Computed values

Ca1 Sr1 Y2 (space group #99) by r2SCAN => states at the Fermi level per eV per atom of its element (Sr 4d) 0.50, states at the Fermi level per eV per atom of its element (Ca 3d) 0.47, states at the Fermi level per eV per atom of its element (Y 4d) 0.88
Cs1 In1 Sc1 Te3 (space group #11) by r²SCAN+rVV10 => states at the Fermi level per eV per atom of its element (Sc 3d) 0.077, states at the Fermi level per eV per atom of its element (In 5s) 0.16, states at the Fermi level per eV per atom of its element (In 5p) 0.17, states at the Fermi level per eV per atom of its element (Te 5s) 0.003, states at the Fermi level per eV per atom of its element (Te 5p) 0.46
BaAu5Ge2 (space group Immm) by r2SCAN => states at the Fermi level per eV per atom of its element (Ba 5d) 0.39, states at the Fermi level per eV per atom of its element (Au 5d) 0.084, states at the Fermi level per eV per atom of its element (Ge 4s) 0.067, states at the Fermi level per eV per atom of its element (Ge 4p) 0.43
Ba2 In1 Pd4 Zn3 (space group #115) by r2SCAN => states at the Fermi level per eV per atom of its element (Ba 5d) 0.58, states at the Fermi level per eV per atom of its element (Pd 4d) 0.21, states at the Fermi level per eV per atom of its element (Zn 3d) 0.006, states at the Fermi level per eV per atom of its element (In 5s) 0.072, states at the Fermi level per eV per atom of its element (In 5p) 0.86
Sc2ZrSnB (space group P4/mmm) by r2SCAN => states at the Fermi level per eV per atom of its element (Sc 3d) 0.50, states at the Fermi level per eV per atom of its element (Zr 4d) 0.83, states at the Fermi level per eV per atom of its element (Sn 5s) 0.002, states at the Fermi level per eV per atom of its element (Sn 5p) 0.022, states at the Fermi level per eV per atom of its element (B 2p) 0.11
Ag2 O1 Rb6 (space group #186) by r2SCAN => states at the Fermi level per eV per atom of its element (Ag 4d) 0.003, states at the Fermi level per eV per atom of its element (O 2p) 0.12
Cu6 Ga4 Sr1 (space group #187) by r2SCAN => states at the Fermi level per eV per atom of its element (Sr 4d) 0.66, states at the Fermi level per eV per atom of its element (Cu 3d) 0.12, states at the Fermi level per eV per atom of its element (Ga 4s) 0.057, states at the Fermi level per eV per atom of its element (Ga 4p) 0.46
YCu8Ag3 (space group R3m) by r2SCAN => states at the Fermi level per eV per atom of its element (Y 4d) 0.96, states at the Fermi level per eV per atom of its element (Cu 3d) 0.11, states at the Fermi level per eV per atom of its element (Ag 4d) 0.039
Ir1 La2 Sn2 (space group #12) by r2SCAN => states at the Fermi level per eV per atom of its element (La 5d) 0.77, states at the Fermi level per eV per atom of its element (La 4f) 0.077, states at the Fermi level per eV per atom of its element (Ir 5d) 0.54, states at the Fermi level per eV per atom of its element (Sn 5s) 0.027, states at the Fermi level per eV per atom of its element (Sn 5p) 0.45
B10 Fe1 La2 (space group #55) by r2SCAN => states at the Fermi level per eV per atom of its element (La 5d) 0.35, states at the Fermi level per eV per atom of its element (La 4f) 0.066, states at the Fermi level per eV per atom of its element (Fe 3d) 0.66, states at the Fermi level per eV per atom of its element (B 2p) 0.063
Al3 C3 Mo2 Nb4 (space group #15) by r2SCAN => states at the Fermi level per eV per atom of its element (Nb 4d) 0.52, states at the Fermi level per eV per atom of its element (Mo 4d) 0.74, states at the Fermi level per eV per atom of its element (Al 3p) 0.086, states at the Fermi level per eV per atom of its element (C 2p) 0.059
Ni5 Sb1 Ti1 (space group #123) by r2SCAN => states at the Fermi level per eV per atom of its element (Ti 3d) 0.55, states at the Fermi level per eV per atom of its element (Ni 3d) 0.52, states at the Fermi level per eV per atom of its element (Sb 5s) 0.093, states at the Fermi level per eV per atom of its element (Sb 5p) 0.34